Crystal	Space group	Case	Method	Remark	Result
CuMg2V2O8	P21/c	-	Boltzmann equation in r2SCAN+U	-	proportion of κ_lat due to intermode phonon tunnelling at 300 K (Boltzmann transport, r²SCAN+U) 8.11 %; mean relative phonon linewidth at 300 K (BTE, r2SCAN+U) 1.65 %
ThAsSe	#129	wavelength: 555, thickness: 200	PBEsol, for the best-conducting or the mean polarisation	above a zero of ε1 at 1.84 eV that is too damped to count	lowest plasmon energy for the most conductive or the average polarisation 17.04 eV
VMg2O3	#139	temperature: 300	Boltzmann equation in r2SCAN+U	without scattering by spins	average κ_lat (r2SCAN+U, 300 K) 34.6 W/(m·K); lattice thermal conductivity along the least conductive direction at 300 K (BTE, r2SCAN+U) 23.08 W/(m·K); κ_L,max/κ_L,min at 300 K from the r²SCAN+U phonon BTE 1.75
Ga2Au2Te3Se	#5	-	HSEsol	-	volume 27.7 Å3/atom
Sr2Ag5Cd5	Cmmm	(100) surface	r2SCAN	-	surface energy σ 0.77 J/m²
Mg2Si2As3P	#5	-	r2SCAN	-	absolute ratio of negative- to positive-Grüneisen mode contributions to thermal expansion at 300 K, calculated with r²SCAN 22 %; r2SCAN full-QHA average linear CTE at 300 K 4.8 ppm/K; largest principal value of the r²SCAN thermal expansion tensor at 300 K 9.1 ppm/K; min. directional CLTE (r2SCAN, 300 K) -3.6 ppm/K; minimum axial CTE at 300 K (r2SCAN) -3.6 ppm/K
Tb3As2S	C2/m	(131) surface	r2SCAN+rVV10	-	work function Φ 3.14 eV
Pd12ZrY3	#123	(113) face	r2SCAN	-	surface energy σ 1.68 J/m²
CuInSeS	I212121	-	r2SCAN	-	mass density 5.26 g/cm³; decomposition energy (negative if stable) 5 meV per atom; E_coh 3.54 eV/atom
Lu2Zr2O7	C2/m	-	r2SCAN	-	mass density 6.17 g/cm³; decomposition energy (negative if stable) 133 meV per atom; E_coh 7.31 eV/atom
La8Ge5S	#82	element: S	r2SCAN, harmonic	-	r2SCAN wavenumber of the lowest Γ-point optical phonon (negative when imaginary) 52 cm-1; highest q = 0 phonon frequency from the analytic part of the r2SCAN dynamical matrix 206 cm-1; lowest cell-doubling phonon frequency (r2SCAN, negative if imaginary) 37 cm-1; largest imaginary phonon frequency (r2SCAN, given as negative, 0 if none) 0 cm-1; maximum phonon frequency (r2SCAN) 206 cm-1; mean vibrational frequency from the r²SCAN functional 107 cm-1
Ga3Sc10Sb3	#189	-	r2SCAN	-	theoretical bandgap energy 0.00 eV